First-principles data

r2SCAN+rVV10 and r2SCAN run on K3WO(SH)S3 (space group Pmn21) (remark: signs depend on the cell's orientation) finished: piezoelectric stress coefficient e15 = 0.09 C m⁻², piezoelectric stress coefficient e24 = 0.00 C m⁻², piezoelectric stress coefficient e31 = 0.12 C m⁻², piezoelectric stress coefficient e32 = 0.07 C m⁻², piezoelectric stress coefficient e33 = 0.02 C m⁻²
r2SCAN run on tetragonal Nb₅Ge₃ finished: upper limit of the phonon spectrum = 320 1/cm, first moment of the normalized phonon density of states = 185 1/cm, Θ_D from the first moment of the phonon DOS = 355 K, largest gap in the vibrational density of states (VDOS) = 0 1/cm, ZPE = 34.4 meV per atom, specific heat c_v at 298 K = 0.272 kJ/(kg K)
r2SCAN run on Li4Al3Si3O12Cl (space group P-43n), at 300 K finished: third-order anharmonic force in classically sampled thermal configurations as a percent of the harmonic force = 14, 4ph percentage of the scattering rate of heat-carrying modes = 8, percentage of lattice thermal conductivity from wave-like tunnelling = 8
HSE06 with spin–orbit coupling run on Ba₃P₁₄ (space group P2₁/c, No. 14), electrons in the conduction band finished: Seebeck coefficient α for a doping density of 1e+18/cm³ at 300 K = -539 uV/K, Seebeck coefficient α for a doping density of 1e+19/cm³ at 300 K = -345 uV/K, Seebeck coefficient α for a doping density of 1e+20/cm³ at 300 K = -184 uV/K, Seebeck coefficient α for a doping density of 1e+21/cm³ at 300 K = -58 uV/K
r2SCAN with spin–orbit coupling run on SiN₂ (space group Pa3̄, No. 205), holes finished: Seebeck coefficient α for a doping density of 1e+18/cm³ at 900 K = 777 uV/K, Seebeck coefficient α for a doping density of 1e+19/cm³ at 900 K = 578 uV/K, Seebeck coefficient α for a doping density of 1e+20/cm³ at 900 K = 380 uV/K, Seebeck coefficient α for a doping density of 1e+21/cm³ at 900 K = 186 uV/K
HSE06 with spin–orbit coupling run on TlInS2-III (space group P63/mmc) finished: 600 K intrinsic carrier concentration = 1.6e+16 per cm³, 900 K intrinsic carrier concentration = 4e+17 per cm³
HSE06 with spin–orbit coupling run on GaSb finished: intrinsic thermopower at 600 K with a scattering rate proportional to the density of states = -544 uV/K, intrinsic thermopower at 900 K with a scattering rate proportional to the density of states = -354 uV/K
r2SCAN run on Rh₂MoO₆ (space group P4₂/mnm, No. 136) finished: shortest Mo–O distance = 1.91 Å, shortest Rh–O distance = 1.98 Å